DFT results

At the PBE+D3(BJ) level, WMo₃S₆Se₂ in P6̄m2 (+2.25% strain along [112̄0], no Poisson relaxation) shows an electron band mass of 0.64 m₀. At the PBEsol level, K₅AuO₂I₂ in Pbam (pressurized to 1 GPa) shows an electron band mass of 0.92 m₀. At the GFN1-xTB (tight binding) level, SnSi11 in Cm (remark: doubtful) shows an electron band mass of 0.40 m₀. According to PBEsol, CdTaVO₆ in P1̄ (P1̄ configuration, 67% heteroatomic pairs) (remark: doubtful) has an electron band mass of 2.96 m₀. According to mBJ, HfTiSiGeO8 in I-4m2 (on the lattice of HfZrSiGeO8) (remark: doubtful) has an electron band mass of 7.37 m₀. At the PBE level, Zn₂LaSbO₆ in R3̄ shows an electron band mass of 0.40 m₀. At the PBEsol level, PbCdTe2 in P3m1 shows an electron band mass of 0.30 m₀. According to PBEsol, MgCd2Zn3O6 in Cm has an electron band mass of 0.12 m₀. At the AM05 level, YSc₂In₂N₅ in Imm2 shows an electron band mass of 0.26 m₀. According to PBE, Sc₂BiAlO₆ in R3 has an electron band mass of 1.02 m₀. At the optB88-vdW level, Ga₂Al₂PAs₃ in P4̄m2 shows an electron band mass of 0.11 m₀. At the vdW-DF-cx level, In₂B₃N₅ in Fmm2 (pressurized to 0.5 GPa) shows an electron band mass of 0.47 m₀. At the PBE level, Ge₂ZrTiO₆ in P4/mmm shows an electron band mass of 0.27 m₀. At the PBE level, tetragonal ZrO₂ (pressurized to 7.5 GPa) shows an electron band mass of 0.78 m₀. According to PBE, In₂GaAlO₆ in R3 has an electron band mass of 0.23 m₀. According to mBJ, ZrTiO₄ in P4̄m2 (pressurized to 2 GPa) (remark: doubtful) has an electron band mass of 1.54 m₀. When unstrained SnS (Pnma) is measured, the electron mass is 0.45 m_e (density-of-states, approximate). At the mBJ level, TlI-type SnS (-1.2% strain applied along the [001] axis) shows an electron band mass of 0.23 m₀. According to revPBE+D3(BJ), Zn₄SSe₂Te in Amm2 has an electron band mass of 0.13 m₀. At the PBEsol level, Mg₂HfZrO₆ in Fm3̄m shows an electron band mass of 0.24 m₀. At the PBEsol level, Cd₂Zn₆S₆TeSe in Pm (under biaxial strain of +3% in the (100) plane, other dimensions fixed) shows an electron band mass of 0.11 m₀. According to PBE, Hf₂IrAgSn₂ in R3m (+1.6% strain applied along the [11̄00] axis) (remark: doubtful) has an electron band mass of 0.42 m₀. At the PBEsol level, Pb₃HfZrTiO₉ in P3m1 (biaxial ε∥ = +2%, (0001) plane) shows an electron band mass of 0.51 m₀. At the PBEsol+D3 level, CSiO₄ in I4₁md (-2.4% strain applied along the [110] axis) shows an electron band mass of 0.52 m₀. According to PBEsol, LiH2OI in Cmcm has an electron band mass of 0.32 m₀. According to PBEsol, ScIn₂GaN₄ in Cm has an electron band mass of 0.14 m₀. According to LDA (VWN), Li₂TaNbO₆ in P4/m has an electron band mass of 0.44 m₀. According to optB88-vdW, Sn2ZrTiO6 in Pmm2 (+3% uniaxial strain along [001], other dimensions held) (remark: doubtful) has an electron band mass of 1.46 m₀. At the GFN1-xTB (tight binding) level, GeSi2N4 in Cc (-3% biaxial strain in the (001) plane, other dimensions held) shows an electron band mass of 0.86 m₀. According to r²SCAN+rVV10, Sc3InAlN5 in R3m has an electron band mass of 0.49 m₀. According to PBE, La₃Si₂N₃O₄ in Immm (biaxial ε∥ = +1.5%, (001) plane) has an electron band mass of 0.50 m₀. At the r2SCAN level, Mg₂TiSiO₆ in Cm (remark: doubtful) shows an electron band mass of 1.75 m₀. According to PBEsol, NaInClI in P4/mmm has an electron band mass of 0.18 m₀.